Simulation summary

K3CmSb2O6 (#164) by r²SCAN → electron effective mass 0.80 electron masses
C13H14N2O2 (#2) by r²SCAN+rVV10 → electron effective mass 3.30 electron masses
BaLaCuSe3 (#62) by r²SCAN+rVV10 → electron effective mass 0.63 electron masses
ScP3O9 (#9) by r²SCAN → electron effective mass 17.00 electron masses
Na4Sr2GeP4 (#9) by r²SCAN+rVV10 → electron effective mass 0.30 electron masses
Tl6ICl5 (#12) by r²SCAN+rVV10 → electron effective mass 0.35 electron masses
K2Na(CO3)(HCO3)·2H2O (#62) by r²SCAN+rVV10 → electron effective mass 0.61 electron masses
C4H12N6NiS2 (#14) by r²SCAN+rVV10 → electron effective mass 3.40 electron masses
Cs2SiBrCl5 (#107) by r²SCAN+rVV10 → electron effective mass 0.61 electron masses
Ag3NbCl8 (#21) by r²SCAN+rVV10 → electron effective mass 4.10 electron masses
Ag3TaSe2S2 (#35) by r²SCAN+rVV10 → electron effective mass 0.72 electron masses
LuCrPoO6 (P-31c) by r²SCAN → electron effective mass 3.50 electron masses